Computed values

formula; space group; case; method; remark; mean high-frequency relative permittivity; isotropically averaged refractive index n(λ → ∞)
K3Ag3Bi2; R-3m; -; PBEsol; doubtful; 11.16; 3.341
tetragonal HfZrGe2O8; I-4m2, No. 119; -1.5% (100) biaxial strain; r2SCAN+D3(BJ); -; 4.050; 2.013
orthorhombic NaLiTe; Pnma, No. 62; -; EV93; -; 5.097; 2.258
rhombohedral Li2TlAsI6; R-3, No. 148; -; AK13; -; 4.590; 2.142